compound, space group, case, theory, remark, result
Cd1 Pd7, Fm-3m, -2.4% equibiaxial strain in (110), r²SCAN, -, "density of states within about 0.2 eV of the Fermi level 1.259 states/eV per atom; energy relative to the unstrained cell 12.69 meV/atom; mean in-plane stress, positive in tension -5.453 GPa"
H4GeNI3, R3, -, rev-vdW-DF2, doubtful: it relaxed to a cell whose proportions differ from the given one's by over 8%, bulk modulus 11 GPa
Cd1 O6 Pt1 Sr3, R-3c, -, HSE06, -, calculated smallest direct gap 4.022 eV
Co1 In2 Ir1, P4/mmm, -, TASK, -, magnetic moment 0.2 μB per atom